- InBiSb2Se6 (space group Cm), sheet, layer count 1: r²SCAN+D4 CBM effective mass 0.17 m0
- Al2IrCr (space group Fm-3m): PBEsol+SOC net spin moment 0.70 μB per atom
- Ni4Co4Ti (space group I4/mmm): SevenNet-0 (machine-learned potential) bulk elastic modulus 149 GPa
- Al5ScN6 (space group P3m1), neutral V_Al defect (site 4 of 5), supercell size: 48 atoms: PBEsol total magnetic moment per cell 1 Bohr magnetons, largest atomic spin magnetic moment 0.487 Bohr magnetons
- NpIr2Si2 (space group P4/nmm), neutral Ir-on-Np antisite, 40-atom cell: LDA (remark: not the ground state) density of states within about 0.4 eV of the Fermi energy 1.561 states/eV per atom, spin polarization P close to the Fermi level 68.10 %, total magnetic moment per cell 23.84 Bohr magnetons, largest atomic spin magnetic moment 3.377 Bohr magnetons
- ordered InP0.375As0.5Sb0.125 (space group R3m), neutral V_In defect (site 8 of 8), 48-site supercell, all Δμ = 0 relative to the elemental phases: r2SCAN ΔEf 4.40 eV
- W3Nb (space group P42/mmc), Ti_Nb defect, 1-in-8 replacement: r²SCAN+rVV10 substitution energy E_sub -0.09 eV
- RhTlFr2F6 (space group Fm-3m): PET-MAD-S 1.6 (machine-learned potential) longitudinal wave velocity of the polycrystalline aggregate 3.030 km s⁻¹, vt (polycrystal) 1.625 km s⁻¹, ΘD (elastic) 198.5 K
- AlNi2P (space group P21/c), (001) slab, thickness t = 7.8 Å: MACE-MPA-0 (machine-learned potential) E_surf 1.82 J m⁻²
- Cs3FeBr5 (space group I4/mcm), Cl substituting for Br (next to 1 Fe), 1 in 20: PET-OMat-S (machine-learned potential) substitution energy E_sub -0.48 eV
- Co2VHfSi2 (space group Pmn21): LDA (remark: doubtful: it includes the strain energy of another functional's geometry) formation energy referenced to the Pnma phases of HfCoSi and VCoSi 32.55 meV per atom
- HgNa2Se2 (space group I4/mmm), (100) slab, thickness t = 10.6 Å: LDA E_surf 0.52 J m⁻²
- AlZn2AgO4 (space group I-42m), Ge_Al defect, 1-in-4 replacement: HSE06 theoretical maximum bandgap in the neighbourhood of the Fermi energy 1.509 eV, theoretical energy gap between occupied and unoccupied states 0.000 eV
- Cd6Te5Se (space group Cm): r2SCAN formation energy per atom -0.59 eV per atom
- tetragonal SiS2 (space group I-42d), Fe_Si defect, 1-in-8 replacement: LDA+U total magnetic moment per cell 4 Bohr magnetons, largest atomic spin magnetic moment 3.479 Bohr magnetons
- K2NaRhF6 (space group Fm-3m), (110) surface, 5.9 Å film: PBEsol theoretical band gap Eg 1.84 eV